Compound & Space group & Method & Remark & Formation enthalpy [eV per atom] \\
\hline
Ga2B2NAs3 & Cm & r²SCAN-L & doubtful: it includes the strain energy of another functional's geometry & 0.1 \\
Li$_2$MgSnS$_4$ & P2/m, no. 10 & r²SCAN & - & -1.2 \\
Sc6Ga2N & Fm-3m & HSE & doubtful: it includes the strain energy of another functional's geometry & -0.8 \\
CaAlLaGa & F-43m & LAK & - & -0.4 \\